Within RPBE//r2SCAN+rVV10, the reaction H2O(g) → O(surface) + H2(g) on initially clean Cu(111) after adsorption of 18.2 O atoms per nm² (0.66 nm² cell) (remark: r2SCAN+rVV10 missed its lab check; a rebuilt layer, which a real surface needn't reach; r2SCAN+rVV10's magnetism here may be an artefact) is found to have an avg. reaction energy, zero to current coverage of 1.47 eV.

Within GGA-PBEsol, wurtzite Al0.75Sc0.25N with In on 16.7% of the cation sites (stress-free, one quasi-random Al28Sc12In8N48 cell, single domain) (remark: not checked against measurements) is found to have an e33 of 1.97 C m⁻², an e31 of -0.68 C m⁻², an e15 of -0.32 C m⁻² and an e31,f of -1.71 C m⁻².

Within r²SCAN, a freestanding NW (wire axis ∥ [100], D = 0.87 nm) of cubic elemental silver (space group Fm3̄m) (14 atoms per repeat) is found to have a density of states at the Fermi level of 0.448 states/(eV atom).

Within HSE06 ΔSCF on r2SCAN geometries, a Ga atom (with a share of the trapped electrons; neighbours O at 1.91, 1.98, 1.98 and 2.03 Å; nearest metal In at 2.83 Å; 3.22 Å from the defect) at interstitial H (charge -1; as a hydroxyl; nearest metals Ga at 2.5 Å, Ga at 2.6 Å, Ga at 2.6 Å, In at 2.9 Å and In at 2.9 Å) in non-crystalline In–Ga–Zn oxide with [In]:[Ga]:[Zn] = 2:3:1 (remark: not checked against measurements; a learned potential made the glass; it may ionize in a larger cell; metals trap two of the electrons, and in HSE06 such forms are almost never as stable as charge +1; without the cell's charged background, about 0.2 eV higher per unit of positive charge) is found to have a Ga 2p BE shift vs. mean Ga BE of the defect-free film of -0.47 eV.

the gas-phase dissociative electron attachment e⁻ + Ru(NMe2)3 → Ru(NMe2)2⁻ + NMe2 was studied in r2SCAN-D4//ωB97X-D3(BJ) (remark: not checked against measurements; a ground state's spin is unsure), where its 0 K thermochemical threshold energy equals 2.16 eV.

The Mgᵢ defect in 2H-tungsten disulphide was studied in r2SCAN+rVV10 with HSE06 band edges (remark: a lower state may be missing; a charge may not be stable), where its double donor level (+/2+) above Ev equals 1.24 eV and its double donor level (+/2+) below Ec equals 0.34 eV.

Within B2GP-PLYP-D3(BJ)//ωB97X-D3(BJ), the gas-phase dissociative electron attachment e⁻ + Ta(O)H2 → Ta(O)H + H⁻ (remark: not checked against measurements; a ground state's spin is unsure) is found to have a 0 K thermochemical threshold energy of 2.74 eV.

Within r2SCAN+rVV10, a Si dangling bond (backed by three O) near the interface of SiO2 on the polar faces of 4H-SiC (4.6 Å into the amorphous SiO2 from interface 1, the Si face, (0001), of 4H-SiC against SiO2, total charge 0, reaction: Si• + NH3 → Si-NH2 + H) (remark: one path at one site in one model; the bonds that change differ from those named; not checked against measurements) is found to have an ETS relative to neutral DB + NH₃(g) of 0.04 eV and a ΔEFS vs. DB⁰ + NH₃(g) of -0.37 eV.

Within rev-vdW-DF2, the reaction CH3C(CH2)(CH3)N* → CH3C(CH3)N* + CH2* on Mo(321) (remark: this method missed its lab check) is found to have a forward activation barrier from the adsorbed reactant of 0.84 eV.

Within r2SCAN with HSE06 band edges, interstitial W in monoclinic ZrO2 (space group P21/c) (remark: a lower state may be missing; an unsure finite-size correction; such peaks were too low in GaN) is found to have a vertical emission energy for radiative electron capture by the +4 state of 1.70 eV.

Within DFT-LDA, Ca-alloyed BaZrO₃ perovskite with 6 Ca on the Ba sublattice per 8 formula units (one quasi-random cell, stress-free, space group P42mc, pseudocubic axes a ≤ b ≤ c) (remark: not checked against measurements; the perovskite cell's tilts and polarity may come from its cation order; includes local shifts around the defects) is found to have a site-averaged Zr polar displacement δa of 0.081 Å, an average b-axis polar displacement of zirconium atoms of 0.000 Å and an average c-axis polar displacement of zirconium atoms of 0.000 Å.

Within G₀W₀@r2SCAN + r2SCAN relaxation energies, the Ba_Si defect in sinoite (disilicon dinitride oxide) (remark: the host's gap may be too narrow; the carriers probably lie mostly on the host's atoms; not converged with the cell's size; not checked against measurements) is found to have a double acceptor level (2−/−) above Ev of 3.33 eV.